{"compound": "orthorhombic Ta₃GaC", "space_group": "Cmcm", "method": "r²SCAN", "ρλ product [10⁻¹⁶ Ω m²]": 19.1, "product of bulk resistivity and mean free path along the most favourable axis [10⁻¹⁶ Ω m²]": 15.3, "ρλ along the worst axis [10⁻¹⁶ Ω m²]": 31.1, "transport spin polarisation Pt (negative for minority spin) [%]": 0.00}